Simulation summary

Crystal & Symmetry & System & Functional & Remark & Result \\
\hline
aqueous cleavage of the Si-O bond of C8H24O4Si4 (SMILES C[Si]1(C)O[Si](C)(C)O[Si:1](C)(C)[O:2][Si](C)(C)O1, between its mapped atoms) by OH⁻ & - & 3 further explicit waters, etchant at 1 mol/L, associative path & ωB97M-V/SMD//B3LYP-D4 & this method missed its lab check & largest free energy barrier at 25 °C measured from the reactants or any preceding minimum 83.0 kJ mol⁻¹; log10 of the pseudo-first-order Eyring rate constant per bond in s⁻¹ at 25 °C and 1 mol/L etchant -1.8; per-bond log_10(k_TST/L mol⁻¹ s⁻¹) at 25 °C in the dilute limit -1.8 \\
IGZO & P2/m & rhodium-for-gallium substitution (RhGa), Ga and Zn ordered in rows, charge +1, spin 1/2, about Cs symmetry, nucleus: Ga with 5 O at 1.85 to 2.19 Å, 3.4 Å from the atom with the most spin, mean of 2 alike & HSE06 & the isotropic part lacks core polarization & gallium-69 hyperfine parameter along the principal axis of weakest coupling 58.2 MHz; gallium-69 hyperfine parameter along the principal axis of second-strongest coupling 58.8 MHz; largest-magnitude principal value of the ⁶⁹Ga hyperfine tensor 76.2 MHz \\
a-InGaZnO (In:Ga:Zn = 1:1:4) & - & O atom (neighbours Ga at 1.85 Å (which has 4 O), Zn at 1.93 Å (4 O), Zn at 1.95 Å (3 O); 3.22 Å from the defect) at an O vacancy (charge +1; the missing O was bonded to 4 Zn; nearest metals Zn at 1.8 Å, Zn at 1.9 Å, Zn at 2.0 Å, Zn at 2.3 Å and Ga at 3.5 Å) & HSE06 on r²SCAN geometries & a learned potential made the glass; this form is never the stable one in HSE06 & s contribution to the local spin moment in the PAW sphere 0.002 electrons; l = 1 projected spin population in the atom's PAW augmentation sphere 0.048 electrons \\
aqueous conversion of [Co(C2H3N3)(H2O)5]²⁺ (octahedral, quartet, ligand bound by 1 ring N, protonated at ring N) to [Co(C2H3N3)(H2O)4]²⁺ (trigonal bipyramidal, quartet, ligand bound by 1 ring N, protonated at ring N) & - & balanced by liquid water; ligand, in any protonation state: 1,2,4-triazole & ωB97M-V/SMD//B3LYP-D4 with no outer waters & not checked against measurements & standard Gibbs energy change at 25 °C 26.8 kJ mol⁻¹ \\
polar o-HfO₂ co-doped on the cation sublattice with Lu (3.12%) and Nb (3.12%) & - & stress-free, one quasi-random Hf30LuNbO64 cell, uniform polarization reversal with oxygen crossing the cation planes, through Pbcm & HSE06 on r²SCAN+rVV10 geometries & - & theoretical band-gap energy (at the transition state) 4.80 eV \\
*CH₃CH → *CH₂CH + *H over Co(0001) & - & - & RPBE//rev-vdW-DF2 & - & reaction barrier measured from the adsorbed reactant 0.60 eV \\
tetragonal (P42/nmc) Hf0.5Zr0.5O2 & - & clamped to the polar phase's (011) plane at -2% biaxial strain, in its own lowest orientation, one quasi-random Hf16Zr16O64 cell & GGA-PBEsol & the same calculation in r2SCAN+rVV10 missed its lab check; functionals disagree widely & direction-averaged clamped-strain static permittivity 140.3; clamped out-of-plane static dielectric constant with the c axis lying in the film plane 359.2; minimum principal value of the static relative permittivity tensor at fixed strain 19.1; intermediate principal low-frequency dielectric constant at constant strain, ionic plus electronic 42.5; ε_max^S (static, largest principal value) 359.2 \\
surface reaction AlH(CH₂CHCH₂)_ads → Al(CH₂CHCH₂)_ads + H_ads on RhAl(110), Al/Rh termination & - & - & harmonic transition-state theory on RPBE//rev-vdW-DF2 & - & log₁₀ of the forward rate constant kf (s⁻¹) at 200 °C 12.8; log₁₀ of the forward rate constant kf (s⁻¹) at 300 °C 12.9; log₁₀ of the forward rate constant kf (s⁻¹) at 400 °C 12.9; log10(k_rev/s⁻¹) at 300 °C, per site at unit coverages 12.4 \\
α-cristobalite SiO₂(101) with 4.9 Q³ silanols/nm² & - & C atom (in C6H20HfLaN3O2; bonded to 3 H, N and La) of the adsorbed product of the step La-O-H* + Hf(NMe2)4 → La-O-Hf(NMe2)3* + HNMe2 (earlier: LaCp3 binds at O-H and loses Cp as CpH, then H2O replaces the grafted group's Cp with OH, releasing CpH (twice)), coverage 0.61 per nm² & HSE06 ΔSCF on r²SCAN+rVV10 geometries & not checked against measurements; the product may have lower forms; less sure, as electrons probably drifted into a level that the hole pulls down & C 1s core-electron binding energy shift (ΔCEBE) relative to C coordinated by 3 H and one N in the free TDMAH molecule 0.81 eV \\
H₂O adsorbed on an isolated graphene sheet & - & coverage 0.77 per nm², intact & RPA@PBEsol//r²SCAN+rVV10 & - & adsorption energy, negative when adsorption is favourable -0.09 eV \\
bare Mo(110) slab & - & reaction Ru(EtCp)2 → C14H17Ru* + H* (by C-H scission; Ru(EtCp)2 = bis(ethylcyclopentadienyl)ruthenium) at a full inhibitor layer of butanethiol (bound by BuSH → C4H9S* + ½ H2; 5.9 per nm²), 1.54 nm² cell, gas at 10 Pa & transition-state theory on optB88-vdW//r²SCAN+rVV10 & not checked against measurements; from a constrained structure, not a true saddle; the inhibitors move aside, over an unknown barrier; with estimated vibrations & kB T² d ln k/dT for the reaction from the adsorbed state at 250 °C 4.56 eV; log k (base 10, k in s⁻¹) for the surface reaction from the adsorbed state at 250 °C -31.0; decadic logarithm of the reaction probability per incident molecule at 250 °C -44.1 \\
an isolated pair of neutral H and Fe atoms & - & lowest electronic state found, spin-unrestricted & scalar-relativistic r²SCAN & - & expectation value of the total spin-squared operator S² at r = 0.05 Å 3.75; expectation value of the total spin-squared operator S² at r = 0.07 Å 3.75; expectation value of the total spin-squared operator S² at r = 0.1 Å 3.75; expectation value of the total spin-squared operator S² at r = 0.125 Å 3.75; expectation value of the total spin-squared operator S² at r = 0.15 Å 3.75; expectation value of the total spin-squared operator S² at r = 0.2 Å 3.75 \\